Relaxed structures from a DFT study of an O vacancy near the interface of ZrO2/SiO2 on Si(001)

They can include metastable forms and reference structures, such as a clean host or a free molecule. Learned potentials proposed many of the starting structures, and made any amorphous part.

A periodic cell (H4O129Si122Zr33, charge +1, net moment 1 μB), relaxed in r2SCAN:
288
Lattice="10.8885 0 0 0 10.8885 0 1.0815 -0.3679 38.1182" pbc="T T T"
O 2.827 2.69 0.151
O 8.299 8.077 0.21
Si 4 3.821 0.328
Si 9.433 9.243 0.325
Si 1.572 1.685 0.442
Si 4.018 9.266 0.384
Si 7.188 6.93 0.535
Si 1.939 6.966 0.45
Si 7.48 1.766 0.592
Si 9.157 3.534 0.624
Si 0.21 8.114 1.599
Si 2.8 10.865 1.605
Si 5.646 2.742 1.681
Si 5.585 8.143 1.744
Si 8.445 -0.009 1.751
Si 8.295 5.342 1.826
Si 3.024 5.429 1.789
Si 0.082 2.726 1.872
Si 4.244 1.317 2.982
Si 9.758 6.751 3.04
Si 1.513 9.493 3.035
Si 1.537 4.115 3.104
Si 6.988 9.53 3.059
Si 9.762 1.262 3.22
Si 6.908 4.062 3.186
Si 4.339 6.766 3.18
Si 5.603 -0.012 4.408
Si 2.908 2.686 4.393
Si 8.369 8.131 4.391
Si 2.899 8.154 4.422
Si 8.332 2.672 4.471
Si 0.197 5.451 4.477
Si 0.237 10.805 4.521
Si 5.641 5.427 4.575
Si 1.588 1.337 5.82
Si 6.961 1.327 5.806
Si 4.232 4.037 5.822
Si 9.714 4.057 5.81
Si 1.552 6.81 5.814
Si 7.044 6.803 5.844
Si 4.267 9.51 5.799
Si 9.71 9.464 5.816
Si 8.345 -0.034 7.14
Si 2.935 -0.012 7.194
Si 5.621 2.697 7.165
Si 11.089 2.698 7.164
Si 2.897 5.435 7.16
Si 8.382 5.421 7.2
Si 11.075 8.13 7.188
Si 5.647 8.161 7.172
Si 9.701 1.331 8.505
Si 1.549 4.087 8.524
Si 6.983 4.053 8.527
Si 4.279 6.777 8.521
Si 1.552 9.499 8.528
Si 7.014 9.519 8.536
Si 4.301 1.351 8.556
Si 9.733 6.781 8.572
Si 5.684 0.001 9.902
Si 11.044 -0.046 9.86
Si 8.336 2.682 9.882
Si 2.945 2.76 9.869
Si 5.638 5.42 9.893
Si 11.091 5.42 9.919
Si 2.938 8.153 9.885
Si 8.358 8.155 9.911
Si 1.552 1.356 11.105
Si 9.674 4.062 11.227
Si 4.342 9.511 11.228
Si 7.018 1.337 11.321
Si 4.309 4.082 11.306
Si 1.577 6.799 11.254
Si 6.979 6.793 11.254
Si 9.696 9.516 11.302
Si 2.96 0.065 12.435
Si 11.054 2.636 12.465
Si 8.334 5.445 12.608
Si 2.961 5.495 12.639
Si 11.104 8.158 12.614
Si 8.324 -0.055 12.733
Si 5.672 2.71 12.693
Si 5.673 8.162 12.664
Si 1.524 4.023 13.743
Si 1.662 9.592 13.786
Si 4.274 1.292 13.964
Si 9.781 1.311 13.966
Si 9.727 6.802 13.966
Si 7.008 4.107 14.064
Si 4.249 6.899 14.084
Si 6.994 9.466 14.189
Si 2.624 2.504 15.099
Si 10.939 5.174 15.103
Si 0.558 0.178 15.204
Si 8.731 2.966 15.22
Si 5.851 5.755 15.348
Si 3.276 8.755 15.255
Si 5.088 10.383 15.277
Si 8.237 7.837 15.494
O 1.568 1.383 15.659
O 9.847 4.078 15.723
O 7.062 6.751 15.812
H 0.844 5.803 16.183
O 3.07 3.329 16.432
O 8.18 2.202 16.559
O 11.199 10.241 16.608
H 5.361 -0.073 16.679
O 2.489 8.632 16.726
O 5.115 5.405 16.764
O 8.907 8.104 16.985
Si 1.288 9.352 17.567
Si 7.881 2.741 18.049
Si 2.604 3.386 17.977
O 6.499 3.578 17.971
O 10.03 5.925 18.021
O 1.083 3.988 18.105
Si 5.317 4.661 18.17
Si 9.786 7.516 18.222
O 11.226 8.248 18.274
O 2.68 1.899 18.589
O 9.247 3.485 18.555
O 3.835 4.204 18.68
Si 10.521 4.513 18.663
O 1.976 10.252 18.729
O 7.491 1.522 19.011
O 5.924 5.603 19.349
Si 2.075 0.759 19.536
O 9.011 7.758 19.665
O 0.58 1.274 19.933
O 6.672 10.12 20.025
O 10.759 4.776 20.241
Si 7.56 0.58 20.296
O 9.143 0.261 20.522
O 2.954 0.588 20.887
Si 6.386 5.219 20.851
Si 10.416 1.042 21.109
O 7.845 4.591 21.129
Si 9.216 8.026 21.252
Zr 5.989 8.834 21.336
O 5.321 4.163 21.508
O 6.361 6.681 21.578
O 10.397 8.986 21.613
O 7.091 1.261 21.681
Zr 9.75 4.495 21.845
O 3.293 5.77 21.765
O 10.053 2.43 21.937
O 4.147 8.257 22.008
O 9.356 6.63 22.128
O 7.866 8.61 22.067
O 2.874 3.165 22.214
Si 3.932 4.37 22.27
O 1.553 7.671 22.259
O 11.091 0.31 22.4
Si 3.028 7.185 22.48
O 5.363 10.338 22.618
Zr 3.175 1.043 22.795
O 11.324 4.836 23.21
Zr 0.697 9.243 23.189
Zr 7.598 6.652 23.381
O 2.589 9.978 23.37
Zr 6.606 0.901 23.57
O 4.915 1.995 23.656
O 1.645 1.833 23.839
O 3.895 4.582 23.936
O 6.486 5.032 23.943
Zr 10.461 1.57 24.026
O 8.883 4.903 24.012
O 8.44 2.034 24.081
O 5.905 7.639 24.141
Zr 1.876 3.853 24.23
O 3.355 7.2 24.151
Zr 4.461 9.219 24.198
Zr 10.457 6.053 24.808
O 8.752 7.492 24.847
O 11.484 7.865 24.783
O 10.658 10.644 24.841
O 6.275 10.186 24.933
Zr 7.563 3.658 25.141
Zr 5.045 5.961 25.103
O 3.751 0.352 25.163
O 11.008 3.12 25.346
O 6.615 1.715 25.629
O 1.404 5.498 25.569
Zr 4.557 2.257 25.794
O 2.733 3.065 26.017
O 5.625 4.046 26.087
Zr 2.16 7.342 26.136
O 3.744 8.786 26.127
O 6.73 6.314 26.447
O 8.63 9.814 26.615
O 9.805 6.041 26.703
O 3.784 6.053 26.671
Zr 6.852 -0.14 26.801
Zr 8.34 7.624 26.844
Zr 10.55 10.457 26.909
O 1.49 0.837 27.007
O 1.312 9.17 26.999
Zr 3.061 10.515 26.982
O 8.028 3.785 27.06
O 9.948 1.505 27.168
Zr 0.961 2.791 27.245
O 4.739 0.944 27.462
O 6.492 8.893 27.617
Zr 6.526 4.953 28.021
O 10.008 8.003 28.133
O 1.894 6.907 28.208
O 7.287 1.168 28.331
O 10.421 3.971 28.349
O 2.26 3.834 28.488
Zr 8.924 2.525 28.564
O 4.917 3.735 28.643
Zr 3.379 5.535 28.688
O 8.048 6.236 28.683
Zr 9.984 5.925 28.891
O 5.248 6.457 28.997
O 2.816 9.731 28.978
Zr 0.861 8.563 29.138
O 10.643 10.383 29.054
Zr 5.626 1.937 29.351
Zr 5.848 8.397 29.426
O 0.906 1.924 29.578
O 7.316 3.491 29.578
O 5.405 10.512 29.859
O 3.719 1.56 30.024
O 11.061 7.017 30.299
Zr 2.348 3.044 30.391
O 9.263 1.886 30.479
O 7.437 8.296 30.487
O 2.865 5.209 30.598
Zr 3.557 10.458 30.621
Zr 10.897 0.52 30.784
O 9.557 4.692 30.936
O 4.356 8.414 30.917
O 1.035 9.401 31.075
O 5.85 2.519 31.433
Zr 7.933 3.255 31.597
O 2.002 0.873 31.821
O 1.064 3.71 31.909
Si 7.732 8.433 32.066
Si 10.58 4.537 32.165
O 3.546 3.453 32.258
O 7.006 4.93 32.282
O 9.179 7.882 32.392
Zr 11.179 7.937 32.361
O 9.857 0.033 32.471
O 7.416 9.95 32.506
O 2.452 7.266 32.613
Si 4.854 2.644 32.72
O 7.813 1.698 32.814
Zr 2.518 5.21 32.77
O 11.233 5.861 32.822
O 6.503 7.57 32.822
Zr 4.225 8.019 32.793
O 3.332 9.85 32.897
Si 8.385 0.23 33.123
O 4.288 1.168 33.109
Si 2.808 0.484 33.197
O 9.74 3.61 33.25
Si 6.376 5.946 33.325
O 4.716 6.032 33.328
O 5.428 3.347 34.077
O 11.225 8.67 34.204
O 1.961 0.69 34.519
O 8.221 0.052 34.74
O 2.311 5.129 34.716
O 7.192 5.889 34.713
Si 9.938 3.392 34.91
O 11.442 2.753 35.213
O 8.709 2.508 35.424
O 9.237 7.457 35.45
O 3.436 2.526 35.514
O 9.627 4.888 35.456
Si 1.925 1.88 35.639
Si 5.07 2.784 35.591
Si 10.727 8.118 35.635
O 6.143 1.54 35.708
Si 8.486 6.045 35.696
Si 7.757 1.224 35.76
Si 1.582 5.503 36.126
O 11.762 6.955 36.078
O 5.399 3.781 36.834
O 10.781 9.222 36.843
O 1.838 1.21 37.103
O 8.123 0.766 37.249
O 7.866 5.942 37.183
O 2.692 5.614 37.299
H 5.748 9.469 37.287
H 10.721 3.592 37.404
O 4.026 7.756 37.966

A periodic cell (H4O129Si122Zr33), relaxed in r2SCAN:
288
Lattice="10.8885 0 0 0 10.8885 0 1.0815 -0.3679 38.1182" pbc="T T T"
O 2.814 2.712 0.138
O 8.313 8.07 0.204
Si 4.005 3.823 0.337
Si 9.436 9.246 0.335
Si 9.161 3.561 0.354
Si 2.04 7.077 0.411
Si 1.561 1.71 0.471
Si 4.117 9.387 0.466
Si 7.526 1.827 0.61
Si 7.213 6.917 0.564
Si 0.239 8.125 1.576
Si 2.814 0.035 1.658
Si 8.449 0.007 1.743
Si 5.654 2.754 1.685
Si 10.881 2.79 1.783
Si 8.342 5.269 1.759
Si 3.02 5.458 1.757
Si 5.63 8.162 1.781
Si 4.255 1.364 3.012
Si 1.505 4.122 3.048
Si 9.759 6.735 2.994
Si 1.52 9.508 3.037
Si 7.023 9.55 3.079
Si 9.78 1.292 3.182
Si 6.92 4.093 3.162
Si 4.337 6.78 3.174
Si 5.616 0.008 4.413
Si 2.89 2.725 4.382
Si 8.335 2.686 4.436
Si 8.393 8.127 4.378
Si 2.901 8.166 4.42
Si 0.199 5.461 4.452
Si 0.232 10.823 4.506
Si 5.638 5.438 4.563
Si 6.976 1.349 5.798
Si 1.585 1.353 5.806
Si 4.225 4.059 5.816
Si 9.714 4.066 5.787
Si 1.55 6.817 5.803
Si 7.047 6.812 5.83
Si 4.273 9.524 5.793
Si 9.72 9.471 5.807
Si 8.349 -0.025 7.13
Si 2.935 0.003 7.182
Si 5.619 2.71 7.153
Si 11.084 2.71 7.152
Si 2.894 5.45 7.159
Si 8.383 5.426 7.186
Si 11.079 8.138 7.183
Si 5.653 8.171 7.163
Si 9.702 1.341 8.498
Si 4.303 1.361 8.548
Si 1.545 4.095 8.517
Si 6.984 4.062 8.519
Si 4.281 6.789 8.516
Si 1.556 9.509 8.521
Si 7.016 9.53 8.529
Si 9.732 6.787 8.562
Si 5.683 0.008 9.897
Si 11.045 -0.037 9.855
Si 8.334 2.688 9.877
Si 2.943 2.768 9.863
Si 5.638 5.429 9.887
Si 11.087 5.426 9.915
Si 2.939 8.163 9.882
Si 8.358 8.162 9.905
Si 1.551 1.364 11.103
Si 9.672 4.067 11.226
Si 1.575 6.805 11.25
Si 4.342 9.518 11.229
Si 7.016 1.343 11.319
Si 4.306 4.089 11.301
Si 6.978 6.801 11.251
Si 9.696 9.523 11.297
Si 2.957 0.071 12.435
Si 11.053 2.642 12.466
Si 2.958 5.499 12.639
Si 8.331 5.45 12.606
Si 11.102 8.163 12.612
Si 8.322 -0.051 12.732
Si 5.668 2.715 12.69
Si 5.671 8.165 12.665
Si 1.522 4.027 13.748
Si 1.66 9.596 13.787
Si 4.271 1.298 13.966
Si 9.778 1.315 13.968
Si 9.725 6.806 13.968
Si 7.006 4.11 14.061
Si 4.248 6.899 14.088
Si 6.993 9.47 14.191
Si 2.62 2.504 15.104
Si 10.933 5.175 15.106
Si 0.555 0.179 15.204
Si 8.726 2.969 15.222
Si 3.273 8.757 15.255
Si 5.085 10.386 15.278
Si 5.852 5.753 15.352
Si 8.233 7.838 15.498
O 1.564 1.383 15.669
O 9.841 4.081 15.734
O 7.058 6.753 15.824
H 0.832 5.803 16.193
O 3.064 3.321 16.447
O 8.168 2.209 16.565
O 11.195 10.244 16.613
H 5.354 -0.071 16.682
O 2.485 8.633 16.731
O 5.127 5.388 16.774
O 8.901 8.1 16.997
Si 1.283 9.352 17.568
Si 2.595 3.382 17.989
O 6.483 3.55 18.012
O 10.026 5.923 18.044
Si 7.876 2.728 18.06
O 1.074 3.984 18.12
Si 5.312 4.65 18.183
Si 9.781 7.516 18.232
O 11.221 8.25 18.282
O 2.669 1.901 18.616
O 9.237 3.481 18.567
O 3.825 4.205 18.691
Si 10.512 4.506 18.677
O 1.971 10.249 18.735
O 7.511 1.496 19.018
O 5.918 5.592 19.365
Si 2.065 0.751 19.551
O 9.009 7.756 19.679
O 0.567 1.256 19.953
O 6.663 10.107 20.044
Si 7.553 0.566 20.314
O 10.749 4.758 20.258
O 9.133 0.239 20.558
O 2.942 0.574 20.904
Si 6.379 5.202 20.866
Si 10.409 1.024 21.134
O 7.836 4.571 21.145
Si 9.208 8.012 21.269
Zr 5.982 8.817 21.354
O 5.311 4.148 21.523
O 6.355 6.663 21.595
O 10.389 8.967 21.641
O 7.074 1.252 21.694
O 3.283 5.753 21.781
Zr 9.743 4.477 21.863
O 10.047 2.413 21.959
O 4.14 8.238 22.022
O 9.344 6.611 22.139
O 7.859 8.595 22.085
O 2.867 3.147 22.232
Si 3.922 4.354 22.287
O 1.546 7.655 22.278
O 11.088 0.292 22.422
Si 3.022 7.168 22.499
O 5.356 10.319 22.636
Zr 3.167 1.024 22.813
O 11.316 4.816 23.229
Zr 0.69 9.223 23.214
Zr 7.591 6.633 23.4
O 2.584 9.959 23.387
Zr 6.598 0.884 23.588
O 4.905 1.974 23.676
O 1.638 1.813 23.858
O 3.886 4.567 23.952
O 8.876 4.883 24.028
O 6.479 5.013 23.959
Zr 10.454 1.548 24.053
O 8.432 2.011 24.099
O 3.349 7.183 24.167
O 5.899 7.621 24.159
Zr 4.454 9.202 24.22
Zr 1.869 3.833 24.252
Zr 10.448 6.03 24.832
O 11.477 7.842 24.803
O 8.745 7.469 24.866
O 6.269 10.168 24.95
O 10.651 10.621 24.862
Zr 5.04 5.941 25.124
O 3.744 0.327 25.183
Zr 7.554 3.637 25.163
O 11.001 3.097 25.367
O 6.608 1.694 25.647
O 1.397 5.476 25.589
Zr 4.55 2.23 25.821
O 2.727 3.041 26.035
O 5.616 4.023 26.1
O 3.739 8.763 26.147
Zr 2.155 7.318 26.16
O 6.723 6.288 26.465
O 8.621 9.791 26.634
O 3.777 6.028 26.685
O 9.795 6.015 26.723
Zr 6.843 -0.163 26.824
Zr 8.332 7.6 26.869
Zr 10.54 10.432 26.937
O 1.483 0.81 27.023
O 1.305 9.145 27.02
Zr 3.053 10.488 27.009
O 8.021 3.761 27.078
O 9.939 1.48 27.189
Zr 0.953 2.762 27.274
O 4.735 0.914 27.48
O 6.483 8.871 27.64
Zr 6.521 4.926 28.045
O 9.998 7.979 28.149
O 1.895 6.884 28.226
O 7.279 1.145 28.35
O 10.413 3.947 28.367
O 2.255 3.801 28.503
Zr 8.918 2.499 28.596
O 4.913 3.708 28.655
Zr 3.371 5.503 28.712
O 8.037 6.217 28.704
Zr 9.972 5.896 28.92
O 5.239 6.429 29.014
O 2.811 9.707 29.001
O 10.634 10.356 29.073
Zr 0.853 8.535 29.161
Zr 5.62 1.913 29.381
Zr 5.835 8.372 29.451
O 0.891 1.896 29.588
O 7.313 3.469 29.599
O 5.4 10.492 29.882
O 3.707 1.536 30.036
O 11.054 6.984 30.305
Zr 2.328 3.016 30.416
O 9.257 1.855 30.498
O 7.42 8.272 30.511
O 2.847 5.176 30.609
Zr 3.553 10.437 30.65
Zr 10.885 0.489 30.814
O 4.349 8.391 30.941
O 9.548 4.659 30.956
O 1.017 9.37 31.093
O 5.835 2.499 31.445
Zr 7.926 3.23 31.638
O 1.986 0.846 31.831
O 1.046 3.675 31.93
Si 7.716 8.394 32.094
Si 10.561 4.501 32.199
O 3.53 3.424 32.269
O 6.979 4.901 32.297
O 9.165 7.839 32.399
Zr 11.165 7.905 32.393
O 9.838 -0.004 32.489
O 7.404 9.907 32.542
O 2.443 7.232 32.629
Si 4.839 2.615 32.736
O 7.79 1.651 32.806
Zr 2.5 5.175 32.807
O 11.222 5.835 32.825
O 6.483 7.531 32.839
Zr 4.211 7.988 32.821
O 3.31 9.82 32.906
O 4.274 1.13 33.095
Si 8.368 0.195 33.158
Si 2.79 0.457 33.214
O 9.716 3.589 33.281
Si 6.357 5.908 33.356
O 4.694 6 33.355
O 5.414 3.314 34.086
O 11.214 8.632 34.22
O 1.946 0.661 34.531
O 2.244 5.085 34.724
O 7.176 5.853 34.733
O 8.2 0.033 34.77
Si 9.91 3.365 34.975
O 11.417 2.706 35.211
O 8.631 2.501 35.384
O 9.198 7.452 35.442
O 3.41 2.517 35.502
O 9.615 4.882 35.466
Si 5.049 2.755 35.61
O 6.102 1.496 35.714
Si 1.903 1.851 35.661
Si 8.47 6.03 35.724
Si 10.697 8.085 35.657
Si 7.726 1.207 35.797
O 11.682 6.882 36.079
Si 1.678 5.543 36.184
O 5.401 3.765 36.829
H 11.816 4.472 36.826
O 10.782 9.204 36.839
O 1.872 1.153 37.107
O 2.931 5.89 37.125
O 7.844 5.958 37.204
O 8.102 0.786 37.283
H 5.865 9.612 37.389
O 4.123 7.902 38.025

A periodic cell (H4O129Si122Zr33, charge +2), relaxed in r2SCAN:
288
Lattice="10.8885 0 0 0 10.8885 0 1.0815 -0.3679 38.1182" pbc="T T T"
O 2.875 2.609 0.176
O 8.225 7.951 0.245
Si 3.855 9.022 0.331
Si 4.059 3.726 0.402
Si 1.794 6.69 0.448
Si 9.448 9.017 0.377
Si 1.588 1.641 0.467
Si 7.486 1.617 0.643
Si 7.049 6.881 0.607
Si 9.1 3.421 0.724
Si 2.729 10.708 1.558
Si 5.64 2.577 1.731
Si 0.161 7.9 1.675
Si 8.183 5.241 1.844
Si 2.986 5.281 1.823
Si 5.466 8.072 1.801
Si 8.453 10.718 1.763
Si 0.063 2.619 1.912
Si 4.185 1.161 2.977
Si 1.46 9.361 3.042
Si 9.664 6.601 3.095
Si 6.933 9.435 3.079
Si 9.735 1.135 3.24
Si 6.855 3.936 3.23
Si 1.501 3.994 3.156
Si 4.259 6.66 3.218
Si 2.867 2.547 4.411
Si 8.297 8.018 4.418
Si 5.558 10.774 4.435
Si 8.305 2.558 4.493
Si 0.141 5.328 4.514
Si 2.842 8.054 4.46
Si 0.196 10.678 4.543
Si 5.575 5.311 4.597
Si 1.546 1.213 5.843
Si 6.916 1.229 5.826
Si 4.177 3.918 5.841
Si 9.675 3.936 5.847
Si 1.49 6.709 5.839
Si 4.227 9.404 5.826
Si 9.652 9.353 5.833
Si 6.984 6.688 5.868
Si 5.583 2.602 7.186
Si 11.055 2.585 7.19
Si 2.847 5.332 7.173
Si 8.34 5.317 7.219
Si 11.022 8.033 7.212
Si 5.604 8.057 7.197
Si 2.902 10.774 7.219
Si 8.3 10.756 7.157
Si 9.659 1.232 8.524
Si 1.507 3.989 8.545
Si 6.942 3.96 8.547
Si 4.232 6.676 8.536
Si 1.509 9.403 8.544
Si 4.264 1.259 8.575
Si 9.686 6.685 8.592
Si 6.973 9.424 8.555
Si 5.651 -0.084 9.918
Si 8.302 2.595 9.896
Si 2.914 2.674 9.888
Si 5.602 5.334 9.907
Si 11.053 5.333 9.936
Si 2.9 8.064 9.896
Si 8.322 8.069 9.931
Si 11.009 10.754 9.876
Si 1.516 1.272 11.117
Si 9.635 3.979 11.241
Si 4.303 9.43 11.236
Si 6.987 1.257 11.336
Si 4.277 4.001 11.322
Si 1.542 6.719 11.267
Si 6.939 6.713 11.268
Si 9.664 9.435 11.317
Si 2.929 -0.011 12.448
Si 11.024 2.561 12.473
Si 2.936 5.427 12.647
Si 8.301 5.372 12.619
Si 11.08 8.089 12.627
Si 5.648 2.639 12.706
Si 5.64 8.094 12.67
Si 8.3 10.763 12.745
Si 1.497 3.955 13.738
Si 1.631 9.528 13.808
Si 4.248 1.223 13.97
Si 9.754 1.246 13.98
Si 9.699 6.736 13.967
Si 6.977 4.043 14.079
Si 4.217 6.842 14.09
Si 6.966 9.4 14.191
Si 2.608 2.453 15.097
Si 10.921 5.116 15.097
Si 0.539 0.132 15.221
Si 8.714 2.914 15.223
Si 5.828 5.712 15.348
Si 3.254 8.7 15.271
Si 5.067 10.321 15.285
Si 8.218 7.782 15.493
O 1.55 1.339 15.67
O 9.832 4.024 15.725
O 7.051 6.69 15.819
H 0.836 5.75 16.167
O 3.069 3.302 16.413
O 8.177 2.167 16.578
O 11.19 10.21 16.634
H 5.345 -0.134 16.686
O 5.07 5.403 16.764
O 2.487 8.605 16.756
O 8.896 8.073 16.978
Si 1.283 9.325 17.59
O 6.538 3.638 17.946
Si 7.887 2.756 18.047
Si 2.617 3.36 17.961
O 10.024 5.902 18.004
O 1.098 3.968 18.104
Si 5.313 4.669 18.165
Si 9.78 7.492 18.212
O 11.221 8.218 18.288
O 2.694 1.866 18.556
O 9.267 3.464 18.569
Si 10.536 4.5 18.649
O 3.847 4.167 18.679
O 1.958 10.227 18.762
O 7.443 1.569 19.024
O 5.898 5.626 19.347
Si 2.078 0.756 19.527
O 9.009 7.74 19.66
O 0.597 1.311 19.925
O 6.683 10.153 20.02
O 10.777 4.797 20.225
Si 7.565 0.615 20.288
O 9.153 0.308 20.487
Si 6.383 5.263 20.841
O 2.956 0.619 20.887
Si 10.419 1.088 21.086
O 7.852 4.659 21.129
Si 9.237 8.058 21.233
Zr 6 8.874 21.325
O 5.34 4.201 21.523
O 6.353 6.725 21.57
O 10.413 9.033 21.571
O 7.122 1.294 21.684
Zr 9.76 4.539 21.817
O 3.315 5.819 21.774
O 10.054 2.475 21.919
O 4.151 8.317 22.004
O 7.884 8.637 22.049
O 9.396 6.679 22.143
O 2.881 3.223 22.216
Si 3.95 4.418 22.277
O 1.559 7.715 22.256
O 11.082 0.36 22.388
Si 3.039 7.239 22.473
O 5.386 10.387 22.61
Zr 3.181 1.102 22.78
O 11.324 4.883 23.193
Zr 0.705 9.305 23.155
Zr 7.609 6.702 23.353
O 2.596 10.035 23.363
Zr 6.619 0.96 23.56
O 4.931 2.059 23.63
O 1.647 1.891 23.826
O 3.912 4.626 23.948
Zr 10.468 1.634 24.004
O 8.89 4.965 24.011
O 6.494 5.091 23.956
O 8.452 2.105 24.08
O 3.365 7.258 24.144
O 5.918 7.696 24.125
Zr 1.878 3.914 24.216
Zr 4.473 9.278 24.176
O 10.669 -0.175 24.835
Zr 10.468 6.133 24.759
O 8.742 7.562 24.83
O 11.481 7.953 24.768
O 6.278 10.254 24.936
O 3.761 0.432 25.139
Zr 7.58 3.727 25.139
Zr 5.061 6.034 25.096
O 11.019 3.178 25.344
O 1.407 5.58 25.532
O 6.623 1.797 25.614
Zr 4.569 2.355 25.752
O 2.737 3.135 26.011
O 5.636 4.129 26.118
Zr 2.158 7.43 26.102
O 3.757 8.86 26.107
O 6.724 6.419 26.473
O 8.632 9.901 26.595
O 3.782 6.141 26.654
O 9.826 6.135 26.67
Zr 6.858 -0.048 26.788
Zr 8.346 7.721 26.82
Zr 10.562 10.516 26.885
Zr 3.093 10.607 26.947
O 1.504 0.908 27.014
O 1.348 9.258 26.987
O 8.036 3.88 27.064
O 9.963 1.57 27.174
Zr 0.981 2.86 27.234
O 4.743 1.062 27.442
O 6.498 9.005 27.64
Zr 6.552 5.061 28.041
O 10.048 8.123 28.071
O 1.854 6.96 28.171
O 7.292 1.268 28.319
O 10.434 4.065 28.36
Zr 8.934 2.615 28.533
O 2.278 3.935 28.464
Zr 3.405 5.634 28.631
O 4.934 3.877 28.709
O 8.115 6.302 28.685
Zr 10.058 6.048 28.803
O 5.233 6.612 29.009
O 2.908 9.774 28.952
O 10.688 10.459 29.047
Zr 0.917 8.663 29.111
Zr 5.645 2.011 29.355
Zr 5.807 8.558 29.44
O 0.943 2.035 29.561
O 7.346 3.588 29.587
O 5.387 -0.214 29.844
O 3.726 1.676 30.02
O 11.059 7.155 30.288
O 9.277 1.947 30.45
Zr 2.382 3.171 30.364
O 7.407 8.386 30.479
O 2.822 5.368 30.551
Zr 3.504 10.588 30.618
Zr 10.922 0.634 30.738
O 1.174 9.515 31.044
O 9.631 4.687 31.119
O 4.428 8.692 31.077
O 5.953 2.515 31.469
Zr 7.982 3.371 31.569
O 2.014 1.001 31.799
O 1.195 3.79 31.969
Si 7.762 8.591 32.039
O 3.719 3.653 32.145
Si 10.723 4.61 32.286
O 7.042 5.067 32.258
Zr 11.222 8.057 32.325
O 9.223 8.056 32.353
O 7.49 10.142 32.407
O 9.978 0.086 32.463
Zr 2.677 5.409 32.64
O 2.525 7.463 32.602
Si 4.928 2.768 32.712
O 11.392 5.992 32.795
O 8.053 1.88 32.888
O 6.569 7.75 32.876
Zr 4.24 8.274 32.933
Si 8.507 0.344 33.095
O 4.256 1.347 33.136
Si 2.754 0.717 33.229
O 4.736 6.218 33.21
O 3.219 10.041 33.162
Si 6.388 6.103 33.267
O 10.036 3.792 33.532
O 5.52 3.468 34.071
O 11.272 8.49 34.274
O 1.821 1.267 34.428
O 2.622 5.17 34.642
O 8.328 0.051 34.693
O 7.039 5.957 34.732
Si 10.039 3.589 35.142
O 9.27 2.268 35.547
O 9.13 7.422 35.469
O 3.682 2.59 35.606
Si 5.315 2.9 35.608
O 11.805 3.562 35.639
Si 10.704 7.841 35.627
O 6.473 1.745 35.654
Si 2.143 2.154 35.745
Si 8.021 1.208 35.774
O 9.281 4.838 35.763
Si 8.25 6.106 35.798
Si 1.677 5.246 35.905
O 11.471 6.396 35.867
O 5.531 3.797 36.941
O 10.961 8.826 36.898
O 1.884 1.32 37.077
O 7.553 6.087 37.243
H 5.574 9.17 37.202
O 8.201 0.657 37.259
O 2.383 5.274 37.337
H 10.61 3.452 37.495
O 3.87 7.477 37.919
